RbIn$_4$I$_5$ (rubidium indium iodide) in I4/m, No. 87, +1.5% biaxial strain in the (001) plane by DFT-PBEsol -> strain-induced change in total energy 2.428 meV atom⁻¹, mean biaxial stress (tension positive) 0.600 GPa
TiTaSb (titanium tantalum antimonide) in I4/mmm, No. 139, +1.8% shear strain between [001] and [110] by SevenNet-0 (machine-learned potential) -> strain-induced change in total energy -0.085 meV atom⁻¹, shear stress τ -0.029 GPa
ScInS$_2$ (scandium indium sulfide) in R3m, No. 160, -3.6% biaxial strain in the (0001) plane, other dimensions held by BLYP -> strain-induced change in total energy 23.06 meV atom⁻¹, mean biaxial stress (tension positive) -4.441 GPa
Ag2CdZrS4 in I-42m, -1% biaxial strain in the (100) plane by mBEEF -> strain-induced change in total energy 0.770 meV atom⁻¹, mean biaxial stress (tension positive) -0.404 GPa
Sr3Ga3Ge2SbO14 in P321, -1.5% biaxial strain in the (0001) plane by DFT (r2SCAN) -> strain-induced change in total energy 3.367 meV atom⁻¹, mean biaxial stress (tension positive) -2.719 GPa
ScZnAlO$_4$ (scandium zinc aluminum oxide) in R3m, No. 160, +1.2% uniaxial strain along [0001] by rVV10 -> strain-induced change in total energy 1.030 meV atom⁻¹, uniaxial stress (tension positive) 2.577 GPa
In2PdNi in P4/mmm, +2.25% shear strain between [001] and [100] by PET-OMat-S (machine-learned potential) -> strain-induced change in total energy 1.357 meV atom⁻¹, shear stress τ 1.155 GPa
ScSeF in C2/m, No. 12, +0.75% biaxial strain in the (001) plane by MACE-MPA-0+D3(BJ) (machine-learned potential) -> strain-induced change in total energy 0.824 meV atom⁻¹, mean biaxial stress (tension positive) 0.971 GPa
YAl$_3$O$_6$ (yttrium aluminum oxide) in R3, No. 146, +1.5% uniaxial strain along [0001] by SCAN+rVV10 -> strain-induced change in total energy 1.803 meV atom⁻¹, uniaxial stress (tension positive) 4.341 GPa
Ba$_3$SrTa$_2$O$_9$ (barium strontium tantalum oxide) in P-3m1, No. 164, +2.4% biaxial strain in the (10-10) plane, other dimensions held by TM -> strain-induced change in total energy 11.54 meV atom⁻¹, mean biaxial stress (tension positive) 4.907 GPa
lithium peroxide in P4$_2$/mnm, No. 136, -3% biaxial strain in the (001) plane, other dimensions held by PBEsol+D3(BJ) (remark: doubtful: it relaxed to a cell whose proportions differ from the given one's by over 8%) -> strain-induced change in total energy 4.600 meV atom⁻¹, mean biaxial stress (tension positive) -2.802 GPa
Al$_2$BP$_2$As in P3m1, No. 156, -1.5% biaxial strain in the (10-10) plane, other dimensions held by rMS-RPBEl -> strain-induced change in total energy 6.594 meV atom⁻¹, mean biaxial stress (tension positive) -3.850 GPa
Zn4SSe3 in P3m1, -1% biaxial strain in the (0001) plane by PET-OMAD-S (machine-learned potential) -> strain-induced change in total energy 1.785 meV atom⁻¹, mean biaxial stress (tension positive) -1.348 GPa
Ag$_2$AlBS$_4$ in I-4, No. 82, +1.5% biaxial strain in the (001) plane, other dimensions held by MACE-MPA-0 (machine-learned potential) -> strain-induced change in total energy 4.231 meV atom⁻¹, mean biaxial stress (tension positive) 2.288 GPa
HgGa$_4$P$_4$Se in R3m, No. 160, +1.5% biaxial strain in the (0001) plane by MS0 (remark: doubtful: the differences between the cells may be largely numerical noise or rounding) -> strain-induced change in total energy 7.085 meV atom⁻¹
In4Sb3P in Cm, +2% uniaxial strain along [001], other dimensions held by hybrid DFT (HSE06) -> strain-induced change in total energy 3.049 meV atom⁻¹, uniaxial stress (tension positive) 1.493 GPa
LiScC (lithium scandium carbide) in F-43m, No. 216, +1% uniaxial strain along [111] by PET-OMat-S (machine-learned potential) -> strain-induced change in total energy 0.387 meV atom⁻¹, uniaxial stress (tension positive) 1.054 GPa
MgCd4O5 in I4/m, +1% biaxial strain in the (100) plane by DFT (r2SCAN) -> strain-induced change in total energy 1.676 meV atom⁻¹, mean biaxial stress (tension positive) 2.123 GPa
Zr$_2$Fe$_2$Al intermetallic in Immm, No. 71, +1.5% uniaxial strain along [100] by EAM (force field) -> strain-induced change in total energy 0.856 meV atom⁻¹, uniaxial stress (tension positive) 1.141 GPa
ordered In$_{0.8}$Al$_{0.2}$P$_{0.2}$As$_{0.8}$ in R3m, No. 160, -2% uniaxial strain along [11-20] by DFT-PBEsol -> strain-induced change in total energy 2.756 meV atom⁻¹, uniaxial stress (tension positive) -1.674 GPa
ordered Ga$_{0.25}$Al$_{0.75}$N in P3m1, No. 156, +1.5% uniaxial strain along [0001] by DFT (r2SCAN) -> strain-induced change in total energy 2.657 meV atom⁻¹, uniaxial stress (tension positive) 5.418 GPa
beryllium sulfide in P4$_2$/mnm, No. 136, +1.5% biaxial strain in the (001) plane by DFT-PBEsol -> strain-induced change in total energy 3.118 meV atom⁻¹, mean biaxial stress (tension positive) 2.466 GPa
MgYScPt$_2$ intermetallic in I-4m2, No. 119, +1% biaxial strain in the (001) plane by PET-OMat-S (machine-learned potential) -> strain-induced change in total energy 1.423 meV atom⁻¹, mean biaxial stress (tension positive) 1.063 GPa
CaBi$_2$HfO$_6$ (calcium bismuth hafnium oxide) in R3, No. 146, -3.6% biaxial strain in the (0001) plane by DFT (r2SCAN) (remark: doubtful: two programs disagree under PBEsol) -> strain-induced change in total energy 27.84 meV atom⁻¹